r²SCAN gives N_O in a-InGaZnO4 (cooling rate 270 K/ps) (O site originally coordinated by Zn (1.93 Å) and two In (2.06 and 2.13 Å)) (remark: a learned potential made the glass; not checked against measurements, and a related check on crystals missed; a single hole may be bound too weakly; one site in one model; includes a lasting rearrangement of the glass) a transition level below conduction band (+1/0) of 0.82 eV and a transition level above valence band (+1/0) of 0.51 eV.